Calculated properties

MgCoIrSn in F-43m | PBEsol+DMFT | maximum long-time d-shell magnetic moment in the paramagnetic phase: 0.450 μB | maximum equal-time d-shell moment: 1.397 μB | mass enhancement m*/m: 1.781
Sr<sub>2</sub>YFeO<sub>6</sub> in Fm-3m | PBEsol+DMFT | maximum long-time d-shell magnetic moment in the paramagnetic phase: 2.914 μB | maximum equal-time d-shell moment: 3.170 μB
ScMnSi in Pnma | PBEsol+DMFT | maximum long-time d-shell magnetic moment in the paramagnetic phase: 1.689 μB | maximum equal-time d-shell moment: 2.537 μB | mass enhancement m*/m: 3.465
Fe<sub>2</sub>Pd<sub>5</sub> in Immm | PBEsol+DMFT | maximum long-time d-shell magnetic moment in the paramagnetic phase: 2.901 μB | maximum equal-time d-shell moment: 3.025 μB
hexagonal NbB<sub>2</sub>, (10-10)-plane biaxial strain: +3.6% | PBEsol+DMFT | maximum long-time d-shell magnetic moment in the paramagnetic phase: 0.054 μB | maximum equal-time d-shell moment: 1.683 μB | mass enhancement m*/m: 1.075
ordered Hf<sub>0.5</sub>Ti<sub>1.5</sub>SiC<sub>3</sub> in P3m1, +1.6% [11-20] uniaxial strain | PBEsol+DMFT | maximum long-time d-shell magnetic moment in the paramagnetic phase: 0.049 μB | maximum equal-time d-shell moment: 1.466 μB
PdAuIn<sub>2</sub> in P-3m1 | PBEsol+DMFT | maximum long-time d-shell magnetic moment in the paramagnetic phase: 0.000 μB | maximum equal-time d-shell moment: 0.681 μB | mass enhancement m*/m: 1.004
Cd3MnS3Se in Amm2, +2% biaxial strain in the (001) plane, other dimensions held | PBEsol+DMFT | maximum long-time d-shell magnetic moment in the paramagnetic phase: 4.811 μB | maximum equal-time d-shell moment: 4.830 μB
LuCr<sub>2</sub>Ga<sub>2</sub> in I4/mmm | PBEsol+DMFT | maximum long-time d-shell magnetic moment in the paramagnetic phase: 0.735 μB | maximum equal-time d-shell moment: 2.246 μB | mass enhancement m*/m: 1.647
BaCu3O4 in Cmmm | PBEsol+DMFT | maximum long-time d-shell magnetic moment in the paramagnetic phase: 0.444 μB | maximum equal-time d-shell moment: 0.905 μB | mass enhancement m*/m: 3.014
Rh2Co3 in I4/mmm, at 6 GPa | PBEsol+DMFT | maximum long-time d-shell magnetic moment in the paramagnetic phase: 0.874 μB | maximum equal-time d-shell moment: 1.646 μB | mass enhancement m*/m: 2.135
Ni<sub>3</sub>Se<sub>4</sub> in R-3m, keeping the Pt<sub>3</sub>Se<sub>4</sub> lattice | PBEsol+DMFT | maximum long-time d-shell magnetic moment in the paramagnetic phase: 0.110 μB | maximum equal-time d-shell moment: 1.089 μB | mass enhancement m*/m: 1.289
YNiGe in P6<sub>3</sub>/mmc, keeping the LaNiGe lattice | PBEsol+DMFT | maximum long-time d-shell magnetic moment in the paramagnetic phase: 0.098 μB | maximum equal-time d-shell moment: 1.004 μB | mass enhancement m*/m: 1.249
WRu<sub>2</sub>Co in R-3m, keeping the WMo<sub>2</sub>Co lattice | PBEsol+DMFT | maximum long-time d-shell magnetic moment in the paramagnetic phase: 1.713 μB | maximum equal-time d-shell moment: 1.953 μB
VCrB<sub>4</sub> in Pmma, keeping the VWB<sub>4</sub> lattice | PBEsol+DMFT | maximum long-time d-shell magnetic moment in the paramagnetic phase: 1.355 μB | maximum equal-time d-shell moment: 2.295 μB | mass enhancement m*/m: 2.869
MnNiV<sub>2</sub>O<sub>7</sub> in C2 | PBEsol+DMFT (remark: not the ground state) | maximum long-time d-shell magnetic moment in the paramagnetic phase: 4.770 μB | maximum equal-time d-shell moment: 4.794 μB
Y<sub>3</sub>FeIn<sub>5</sub> in P-62m | PBEsol+DMFT (remark: not the ground state) | maximum long-time d-shell magnetic moment in the paramagnetic phase: 2.005 μB | maximum equal-time d-shell moment: 2.376 μB
orthorhombic NiGe | PBEsol+DMFT | maximum long-time d-shell magnetic moment in the paramagnetic phase: 0.021 μB | maximum equal-time d-shell moment: 0.986 μB | mass enhancement m*/m: 1.160
Hf<sub>2</sub>Ti<sub>4</sub>NiSb in Pm | PBEsol+DMFT | maximum long-time d-shell magnetic moment in the paramagnetic phase: 0.200 μB | maximum equal-time d-shell moment: 1.671 μB | mass enhancement m*/m: 1.184
CoGa2 in Fddd | PBEsol+DMFT | maximum long-time d-shell magnetic moment in the paramagnetic phase: 0.159 μB | maximum equal-time d-shell moment: 1.378 μB | mass enhancement m*/m: 1.280
Ti<sub>2</sub>TaSn in P4<sub>2</sub>/mmc | PBEsol+DMFT | maximum long-time d-shell magnetic moment in the paramagnetic phase: 0.362 μB | maximum equal-time d-shell moment: 1.677 μB | mass enhancement m*/m: 1.264
RuGaO<sub>4</sub> in P2<sub>1</sub>/c | PBEsol+DMFT | maximum long-time d-shell magnetic moment in the paramagnetic phase: 2.255 μB | maximum equal-time d-shell moment: 2.602 μB
Hf<sub>3</sub>Ru<sub>2</sub>Fe in P4/mmm, pressurized to 12 GPa | PBEsol+DMFT | maximum long-time d-shell magnetic moment in the paramagnetic phase: 0.244 μB | maximum equal-time d-shell moment: 1.642 μB | mass enhancement m*/m: 1.269
TiNb<sub>2</sub>Mo<sub>3</sub> in Cmmm, (010)-plane biaxial strain: +0.75% | PBEsol+DMFT | maximum long-time d-shell magnetic moment in the paramagnetic phase: 0.138 μB | maximum equal-time d-shell moment: 1.769 μB | mass enhancement m*/m: 1.126